Calculated properties

According to HSE06, silicon-site aluminum next to hafnium-site titanium (Al_Si–Ti_Hf) in HfSiO4 (hafnium silicate) in I4_1/amd (charge 0, spin 1/2, about Cs symmetry, nucleus: O with 1 Si at 1.63 Å, 1 Hf at 2.10 Å and 1 Ti at 2.26 Å, 2.7 Å from the atom with the most spin, mean of 2 alike) has a ¹⁷O principal hyperfine coupling constant (smallest in magnitude) of 0.03 MHz, a ¹⁷O A-tensor eigenvalue of intermediate magnitude of -0.23 MHz, a largest-magnitude principal value of the ¹⁷O hyperfine tensor of -12.5 MHz and an A_iso^core(¹⁷O) of 3.22 MHz.
At the HSE06 level, zirconium-site hafnium next to the oxygen self-interstitial (Hf_Zr–O_i) in monoclinic zirconia (charge -1, spin 1/2, about C1 symmetry, nucleus: O with 1 O at 2.04 Å, 1 Hf at 2.08 Å and 2 Zr at 2.15 to 2.21 Å, 2.04 Å from the atom with the most spin) (remark: this charge is never the stable one) shows a ¹⁷O principal hyperfine coupling constant (smallest in magnitude) of 8.99 MHz, a ¹⁷O A-tensor eigenvalue of intermediate magnitude of 9.83 MHz, a largest-magnitude principal value of the ¹⁷O hyperfine tensor of -183 MHz and an A_iso^core(¹⁷O) of 55.8 MHz.
At the HSE06 level, hafnium-site zirconium next to a vacancy on the oxygen sublattice (Zr_Hf–V_O) in o-hafnium oxide in Pca2_1 (charge +1, spin 1/2, on the O site with 3 Hf at a mean 2.10 Å, about C1 symmetry, nucleus: O with 4 Hf at 2.09 to 2.34 Å, 4.46 Å from the atom with the most spin) (remark: the electron may be partly the host's own) shows a ¹⁷O principal hyperfine coupling constant (smallest in magnitude) of -8.86 MHz, a ¹⁷O A-tensor eigenvalue of intermediate magnitude of -8.97 MHz, a largest-magnitude principal value of the ¹⁷O hyperfine tensor of -21.0 MHz and an A_iso^core(¹⁷O) of 2.71 MHz.
At the HSE06 level, silicon-site boron next to a potassium interstitial defect (B_Si–K_i) in alpha-quartz silica (charge +1, spin 1/2, about C1 symmetry, nucleus: O with 2 Si at 1.60 to 1.62 Å, 2.48 Å from the atom with the most spin) shows a ¹⁷O principal hyperfine coupling constant (smallest in magnitude) of -2.83 MHz, a ¹⁷O A-tensor eigenvalue of intermediate magnitude of -2.99 MHz, a largest-magnitude principal value of the ¹⁷O hyperfine tensor of -35.9 MHz and an A_iso^core(¹⁷O) of 8.77 MHz.
At the HSE06 level, aluminum-site magnesium next to aluminum-site zinc (Mg_Al–Zn_Al) in alpha-alumina in R-3c (charge +1, spin 3/2, about C1 symmetry, nucleus: O with 3 Al at 1.84 to 1.96 Å and 1 Zn at 1.93 Å, 6.58 Å from the atom with the most spin) shows a ¹⁷O principal hyperfine coupling constant (smallest in magnitude) of 0.79 MHz, a ¹⁷O A-tensor eigenvalue of intermediate magnitude of 1.27 MHz, a largest-magnitude principal value of the ¹⁷O hyperfine tensor of -28.5 MHz and an A_iso^core(¹⁷O) of 8.28 MHz.